DFT results

crystal  symmetry  case  theory  remark  result
Cr2O5  Pmmn  -  r2SCAN+U+rVV10  -  E_exf 18.7 meV/Å²; E_exf per atom 52 meV atom⁻¹; single-layer ionization energy (IE) 7.51 eV; single-layer electron affinity 5.80 eV
SrY2S4  Cmcm, no. 63  H interstitial defect  r2SCAN+rVV10 with HSE06 band edges  further charges may be stable  (+1/−1) transition level above the valence band 2.17 eV; (+1/−1) transition level below the conduction band 0.07 eV